Computed values

LDA predicts that Ti2VSi2 (space group P4/mbm) has a DOS within ~0.4 eV of EF of 0.656 states/eV per atom.
HSE06 predicts that rhodium-site nickel (next to 5 Rh and 7 Ru) in Rh7Ru5 (space group P2/m) (sublattice concentration 1/14) has a DOS within ~0.4 eV of EF of 0.739 states/eV per atom.
r²SCAN+SOC predicts that InPd2Zr3 (space group P4/mmm) has a DOS within ~0.4 eV of EF of 0.860 states/eV per atom.
r²SCAN+SOC gives a neutral Al vacancy (site 1 of 3) in NbRu5NiAl5 (space group I-4m2) (24-atom cell) a DOS within ~0.4 eV of EF of 0.619 states/eV per atom.
LDA gives chromium-site manganese (site 3 of 4) in Cr3TlSe5 (space group P-1) (sublattice concentration 1/12) a DOS within ~0.4 eV of EF of 0.311 states/eV per atom, a spin polarisation near the Fermi level of 73.34 %, a total spin moment per cell of 36.96 μ_B and a largest single-site spin moment (m_max) of 3.988 μ_B.
PBEsol gives a neutral In vacancy in Y3Pt2AgIn3 (space group P31m) (27-atom cell) a DOS within ~0.4 eV of EF of 0.536 states/eV per atom.
OFR2 predicts that a neutral W-on-Se antisite (site 5 of 6) in TaW3S2Se6 (space group Pm) (24-atom cell) has a DOS within ~0.4 eV of EF of 0.420 states/eV per atom.
HSE06+D3(BJ) gives tellurium-site silicon (6-fold site) in Bi2Te3-type indium sesquitelluride (sublattice concentration 1/21) a DOS within ~0.4 eV of EF of 0.319 states/eV per atom.
rMS-RPBEl predicts that Ta substituting for V in V2Cr3 (space group I4/mmm) (1 in 10) has a DOS within ~0.4 eV of EF of 0.770 states/eV per atom.
PBEsol gives a neutral gallium vacancy in GaNi4Zr2Sb (space group P-3m1) (32 atoms per supercell) a DOS within ~0.4 eV of EF of 0.622 states/eV per atom.
r2SCAN gives a neutral zinc vacancy (site 1 of 2) in ZnCaGe (space group P-6m2) (36 atoms per supercell) (remark: doubtful: the average over energy may be far from the value at the Fermi level itself, and can even change the other way) a DOS within ~0.4 eV of EF of 0.276 states/eV per atom.
r2SCAN gives germanium-site silicon in zirconium monogermanide (space group Pnma) (sublattice concentration 1/16) a DOS within ~0.4 eV of EF of 0.290 states/eV per atom.
r2SCAN gives a neutral silicon vacancy (9-fold site) in Ni6HfSi4 (space group P-6m2) (33 atoms per supercell) (remark: doubtful: the average over energy may be far from the value at the Fermi level itself, and can even change the other way) a DOS within ~0.4 eV of EF of 0.490 states/eV per atom.
r2SCAN gives La substituting for Ba in Ba2PdCuAl6 (space group R-3m) (1 in 8) a DOS within ~0.4 eV of EF of 0.297 states/eV per atom.
PBEsol predicts that Zr4N (space group Pm-3m) has a DOS within ~0.4 eV of EF of 0.841 states/eV per atom.
BEEF-vdW predicts that a neutral Pd-on-Au antisite in PdAuSnBi (space group P3m1) (36-atom cell) has a DOS within ~0.4 eV of EF of 0.459 states/eV per atom.
r²SCAN+SOC gives a neutral zirconium vacancy (site 3 of 4) in Zr7CN6 (space group C2/m) (42 atoms per supercell) a DOS within ~0.4 eV of EF of 0.271 states/eV per atom.
LDA gives a neutral yttrium vacancy (next to 3 As and 3 Te) in Y8As3Te4Se (space group R-3m) (32 atoms per supercell) a DOS within ~0.4 eV of EF of 0.347 states/eV per atom.
LDA gives aluminum-site cobalt in Cu2Sb-type manganese aluminum germanide (sublattice concentration 1/8) a DOS within ~0.4 eV of EF of 0.492 states/eV per atom, a spin polarisation near the Fermi level of -2.95 %, a total spin moment per cell of 19.15 μ_B and a largest single-site spin moment (m_max) of 2.408 μ_B.
BEEF-vdW gives palladium-site zinc in Au6PdTi (space group C2/m) (sublattice concentration 1/4) a DOS within ~0.4 eV of EF of 0.579 states/eV per atom.
LDA predicts that AlGaCuHf (space group Pmmm) has a DOS within ~0.4 eV of EF of 0.361 states/eV per atom.
PBEsol gives a neutral tantalum vacancy in NbTaSi2P2 (space group P4mm) (24 atoms per supercell) a DOS within ~0.4 eV of EF of 0.259 states/eV per atom.
r2SCAN gives neutral antisite silver on the potassium sublattice in VAgK2Cl6 (space group P-3m1) (30 atoms per supercell) (remark: doubtful: the cells may be in different spin or electronic states, so their differences needn't come from the stated change) a DOS within ~0.4 eV of EF of 0.078 states/eV per atom, a spin polarisation near the Fermi level of 94.74 % and a largest single-site spin moment (m_max) of 1.830 μ_B.
PBEsol predicts that V2Mo2Ge3Si5 (space group Amm2) has a DOS within ~0.4 eV of EF of 0.358 states/eV per atom.